{"compound": "Cd₂HgS₃", "space_group": "P6₃mc, no. 186", "method": "HSE06 hybrid DFT", "frequency of the lowest Γ-point optical mode (negative values denote imaginary frequencies) [1/cm]": 21.23}
{"compound": "Sn₄PbTe₅", "space_group": "I4, no. 79", "method": "DFT (PBEsol)", "ρ [g/cm3]": 6.949, "average nearest-neighbour interatomic distance [Å]": 3.135, "a [Å]": 9.993, "unit cell dimension c [Å]": 6.317, "mean distance between the lead site and the 5 closest atoms [Å]": 3.188}